DFT results

HfF4(-111), reaction Hf(C2H5)3* + F* + C2H6(g) → Hf(C2H5)4* + HF(g) at a top Hf atom (originally bonded to 6 F), 1.78 nm² cell
functional: rev-vdW-DF2//r²SCAN+rVV10
remark: not checked against measurements
ΔE_uptake of the ligand: 2.97 eV

fluorinated monoclinic HfO2(-111), with 18.3 F per nm², reaction Hf(OH)* + F* + H2O(g) → Hf(OH)2* + HF(g) at a top Hf atom (originally bonded to 6 F; already out on the surface, 6.3 Å from its lattice site), in a rebuilt form of the surface, 1.31 nm² cell
functional: ωB97M-V//r²SCAN+rVV10
remark: not checked against measurements; the surface has many rebuilt forms, and lower ones may exist; the surface is metastable, as it has a lower form
ΔE_uptake of the ligand: 0.13 eV